HoTlTe2 (No. 166); HSE06 (remark: 4f levels left out); calculated minimum vertical gap between the valence and conduction bands 2.08 eV; calculated band gap in the presence of spin-orbit coupling 0.97 eV
Nb3FeBi6O18(10-1) (No. 1); r2SCAN; surface energy per unit area 0.8 J m⁻²
ordered Hg0.5Zn0.5Te0.5Se0.5 (No. 160), temperature: 300, mass of: Hg, mass: 112.4; Boltzmann equation in r2SCAN+rVV10, with Hg's mass set to 112.4; r2SCAN Boltzmann-transport lattice thermal conductivity κ_lat at 300 K, averaged over x, y and z, with the mass of one element artificially changed 1.68 W/m-K; lattice thermal conductivity along the most conductive direction at 300 K (BTE, r2SCAN, atomic mass of one element changed) 1.86 W/m-K; lowest directional κ_L at 300 K (r2SCAN, phonon BTE, mass of one element altered) 1.34 W/m-K; lattice thermal conductivity anisotropy κ_max/κ_min at 300 K with one element's mass changed (BTE, r2SCAN) 1.39; direction-averaged κ_L at 300 K without isotope scattering (r2SCAN phonon BTE, modified atomic mass for one element) 1.69 W/m-K; mean relative phonon linewidth at 300 K (BTE, r2SCAN, one element's mass changed) 6.21 %
AlB2 (P6/mmm); r2SCAN, quasi-harmonic to first order; average linear CTE at 300 K (r2SCAN) 10.3 ×10⁻⁶ K⁻¹; r2SCAN average linear TEC in the range 300–1000 K 13.0 ×10⁻⁶ K⁻¹; average Grüneisen parameter at 300 K (r2SCAN) 1.78; thermal pressure coefficient αK_T at 300 K calculated with r²SCAN 5.54 MPa/K
yavapaiite-type BaGe(PO4)2 (C2/m), (11-2) surface; r2SCAN; valence band maximum below the vacuum level 7.6 eV
Cr2MnSe2S2 (No. 216); HSE06; calculated band-gap energy 1.5 eV
GaSc(010) (No. 63); r2SCAN; E_vac − E_F 3.3 eV
Cu2PbO2 (No. 15); phonons at Γ and the response to a field (r2SCAN+U); static dielectric constant used in AMSET 13.9; ħω_po 28 meV